{"formula": "Li2Ta3N5", "sg": "C2/m", "xc": "r2SCAN", "bulk modulus [GPa]": 250}
{"formula": "Ca2Co4Ge3P", "sg": "P4mm, no. 99", "xc": "Meep, on r2SCAN+rVV10", "wire-grid extinction ratio at 193 nm [dB]": 24.8, "wire-grid transmittance at 193 nm [%]": 28}
{"formula": "Al10O16Zn", "sg": "R3m, no. 160", "xc": "r2SCAN", "density [g/cm³]": 3.93, "energy above competing phases [meV/atom]": 29, "cohesive energy [eV/atom]": 6.24}
{"formula": "ErNi3Al9", "sg": "R32", "case": "(0001) surface, no spin", "xc": "r2SCAN", "surface energy [J/m²]": 1.59}
{"formula": "HfNb2C3", "sg": "P-3m1", "xc": "PBEsol with the coupling to phonons", "Sommerfeld coefficient γ [mJ/(mol K²)]": 6.22}
{"formula": "CoHg2La6", "sg": "Amm2, no. 38", "xc": "r2SCAN", "volume [Å³ per atom]": 29.9}
{"formula": "B3Co10Fe", "sg": "Fm-3m, no. 225", "xc": "r2SCAN", "net magnetic moment [μB per atom]": 1.24}
{"formula": "In3S4", "sg": "P-43m", "xc": "r2SCAN+rVV10", "net magnetic moment [μB per atom]": 0.00}
{"formula": "ClNSi", "sg": "Pca2_1, no. 29", "xc": "HSE06+D3", "strongest Raman line above 50 cm⁻¹ in HSE06 [cm⁻¹]": 272, "scattering efficiency of the strongest Raman line above 50 cm⁻¹ in HSE06 [10⁻⁹ per cm and steradian]": 142.7, "scattering efficiency of all the Raman lines above 50 cm⁻¹, longitudinal ones aside, in HSE06 [10⁻⁹ per cm and steradian]": 283.5, "share of the strongest Raman line in the spectrum's area, in HSE06 [%]": 50, "highest vibration at Γ, without the longitudinal shift, in HSE06 [cm⁻¹]": 1020}
{"formula": "CaGa2GeN4", "sg": "I-42m", "xc": "HSE06", "volume [Å³ per atom]": 12.4}
{"formula": "Ag2O4SiZn", "sg": "Pc, no. 7", "xc": "HSE06", "formation energy [eV per atom]": -1.52}
{"formula": "Co8Mn", "sg": "I4/mmm, no. 139", "xc": "Meep, on r2SCAN", "contrast of the mask's dense lines [%]": 93.6, "mask's difference in best focus between two pitches [nm]": 10.7}
{"formula": "Ba6F34Mg11", "sg": "P-1, no. 2", "xc": "r2SCAN", "net magnetic moment [μB per atom]": 0.00}
{"formula": "Cu3KTe3", "sg": "R-3, no. 148", "case": "(11-26) facet", "xc": "r2SCAN", "surface energy [J/m²]": 0.25}
{"formula": "Mn7O12Si", "sg": "I4_1/acd, no. 142", "xc": "Boltzmann equation in r2SCAN+U", "remark": "without scattering by spins", "ratio of the best direction's lattice thermal conductivity to the worst's at 300 K by the Boltzmann equation in r2SCAN+U": 1.06, "lattice thermal conductivity in r2SCAN+U at 300 K in the worst direction [W/(m K)]": 2.93, "mean lattice thermal conductivity at 300 K by the Boltzmann equation in r2SCAN+U [W/(m K)]": 2.98}
{"formula": "C2GaNb3", "sg": "P6_3/mmc, no. 194", "xc": "isotropic Eliashberg theory in r2SCAN", "superconducting temperature by isotropic Eliashberg theory in r2SCAN, with any correction for spin-orbit coupling [K]": 3.0}
{"formula": "BeCdSn2As4", "sg": "I-4", "case": "(102) surface", "xc": "r2SCAN", "surface energy [J/m²]": 0.68}
{"formula": "Mg2O8Pt3", "sg": "R-3m, no. 166", "xc": "r2SCAN", "lattice thermal conductivity along a at 300 K by the Boltzmann equation in r2SCAN [W/(m K)]": 26.53, "lattice thermal conductivity along b at 300 K by the Boltzmann equation in r2SCAN [W/(m K)]": 26.53, "lattice thermal conductivity along c at 300 K by the Boltzmann equation in r2SCAN [W/(m K)]": 11.95, "free path beyond which half of the heat is carried at 300 K by the Boltzmann equation in r2SCAN [nm]": 80.0, "mean lattice thermal conductivity with one isotope of each element at 300 K by the Boltzmann equation in r2SCAN [W/(m K)]": 21.83, "share of the heat-carrying phonons' scattering that is by four-phonon collisions at 300 K by the Boltzmann equation in r2SCAN [%]": 5.8}
{"formula": "CdCu2S3SeSi", "sg": "Pmn2_1, no. 31", "xc": "r2SCAN", "formation energy [eV per atom]": -0.59}
{"formula": "Pt2Mo-type MoNi2", "sg": "Immm, no. 71", "xc": "r2SCAN+rVV10, from the Fermi surface", "mean plasma frequency [eV]": 5.45}
{"formula": "zinc-blende BeS", "sg": "F-43m", "case": "carriers: holes, level: full, length: 16, thickness: 5, oxide: 1, gates: 2, supply: 0.7, off: -8", "xc": "DEVSIM, from full matrix elements in PBEsol, on HSE06's bands", "on-current of the p-type transistor [μA/μm]": 730}
{"formula": "SbSc5Te4", "sg": "R-3m, no. 166", "xc": "r2SCAN", "ratio of the second-greatest to the greatest of the three principal plasma energies": 1, "share of sunlight that a flat surface absorbs [%]": 60, "transmittance of daylight through a film 10 nm thick [%]": 56, "plasmonic quality −ε1/ε2 at 633 nm": 0.00, "reflectance at 633 nm [%]": 33, "contrast of the reflectance between polarisations at 633 nm [points]": 1}
{"formula": "O12Y4Zr3", "sg": "P-1, no. 2", "case": "gap: HSE06, wavelength: 589, thickness: 500", "xc": "r2SCAN with independent particles and HSE06's gap, where absorption reaches 1 per μm", "remark": "by direct transitions alone, 0.18 eV above the indirect gap", "photon energy at which absorption reaches 1 per μm [eV]": 6.01}
{"formula": "CsErTe3Zn", "sg": "Cmcm, no. 63", "case": "(130) facet", "xc": "r2SCAN+rVV10", "remark": "perhaps lowered by a distortion", "surface energy [J/m²]": 0.36}
{"formula": "skutterudite Ir2Sn3Te3", "xc": "HSE06, with r2SCAN's spin-orbit correction", "theoretical band gap in the photodiode [eV]": 1.10}
{"formula": "Ca2In2S4Se", "sg": "P-3m1, no. 164", "xc": "Boltzmann equation in r2SCAN+rVV10", "share of the lattice thermal conductivity that is tunnelling between modes at 300 K by the Boltzmann equation in r2SCAN [%]": 1.99, "ratio of the best direction's lattice thermal conductivity to the worst's at 300 K by the Boltzmann equation in r2SCAN": 4.83, "lattice thermal conductivity in its worst direction at 300 K by the Boltzmann equation in r2SCAN [W/(m K)]": 2.05, "mean width of the phonons, as a share of their frequency, at 300 K by the Boltzmann equation in r2SCAN [%]": 1.41, "mean lattice thermal conductivity in r2SCAN with dispersion forces at 300 K [W/(m K)]": 7.28}
{"formula": "ilmenite-type GeMgO3", "sg": "R-3, no. 148", "case": "temperature: 300, grain: 20, mass of: Mg, mass: 65.4", "xc": "Boltzmann equation in the hybrid HSE06, with Mg's mass set to 65.4", "share of the lattice thermal conductivity that is tunnelling between modes at 300 K by the Boltzmann equation in HSE06, with one element's mass changed [%]": 2.44, "share of the heat-carrying phonons' scattering that is by four-phonon collisions at 300 K by the Boltzmann equation in HSE06, with one element's mass changed [%]": 4.3, "free path beyond which half of the heat is carried at 300 K by the Boltzmann equation in HSE06, with one element's mass changed [nm]": 63.9, "lattice thermal conductivity along a at 300 K by the Boltzmann equation in HSE06, with one element's mass changed [W/(m K)]": 14.88, "lattice thermal conductivity along b at 300 K by the Boltzmann equation in HSE06, with one element's mass changed [W/(m K)]": 14.88, "lattice thermal conductivity along c at 300 K by the Boltzmann equation in HSE06, with one element's mass changed [W/(m K)]": 12.65}
{"formula": "double perovskite Ba2MnWO6", "sg": "Fm-3m", "xc": "HSE06, on the structure from r2SCAN+U, of the electrons alone, at long wavelengths", "birefringence": 0.000, "refractive index": 2.091}
{"formula": "CuPt-ordered AlAs2Ga", "xc": "r2SCAN+rVV10", "lowest optical vibration at Γ [cm⁻¹]": 69, "highest vibration at Γ, with the longitudinal shift [cm⁻¹]": 389, "largest principal static permittivity": 11.7}
{"formula": "ScTe5", "sg": "P-1, no. 2", "case": "(100) facet", "xc": "r2SCAN", "ionization potential [eV]": 4.88}
{"formula": "NASICON-type As3NaO12Ti2", "xc": "HSE06", "volume [Å³ per atom]": 14.0}
{"formula": "SrMgMn(PO4)2", "sg": "P-1", "xc": "Boltzmann equation in r2SCAN+U", "mean width of the phonons, as a share of their frequency, at 300 K by the Boltzmann equation in r2SCAN+U [%]": 9.70}